Computed values

K3VO4 in Imm2, #44 | r2SCAN meta-GGA | hole eff. mass (directional harmonic avg.): 2.926 mₑ
TaZnAl in P4/nmm | optB86b-vdW | DOS within ~0.2 eV of EF: 0.485 states/eV per atom
RbNaZn2P2 in P-3m1, #164 | DFT (PBEsol) (remark: doubtful) | mean clamped-ion dielectric constant: 8.817 | directionally averaged long-wavelength refractive index: 2.969
Li2PbSe3 in Imm2 | DFT (PBEsol) (remark: doubtful) | mean clamped-ion dielectric constant: 8.950 | directionally averaged long-wavelength refractive index: 2.992
Ba4Hf3O10 in I4/mmm, +2.25% shear strain between [100] and [001] | vdW-DF2 | theoretical band-gap energy: 3.64 eV
Sr3Ga2Se6 in I4/mmm | SevenNet-0 (machine-learned potential) | volume: 27.9 Å³ per atom
Cd4SeTe3 in Pmm2 | LDA+U | volume: 31.6 Å³ per atom
Rb2ZrCl2I4 in C2/m, +1% biaxial strain in the (001) plane | r2SCAN meta-GGA | volume: 39.4 Å³ per atom